orthorhombic AlIn3AsSb3 (space group Amm2), Si(Al) defect, 1 of 4 replaced by DFT (r2SCAN) -> energy of substitution 1.6 eV
orthorhombic CoAuNa2O4(010) (space group Amm2), 9.0 Å slab by r2SCAN+rVV10 (remark: not the ground state) -> theoretical E_g 0.2 eV
tetragonal NbBiO4 (space group I41/a) by DFT-PBEsol -> ΔE_f -2.2 eV per atom
Hf2TaAu (space group P4/mmm), (110) surface, 9.5 Å film by hybrid DFT (HSE06) -> density of states N(E) averaged over approximately E_F ± 0.2 eV 0.469 states/eV per atom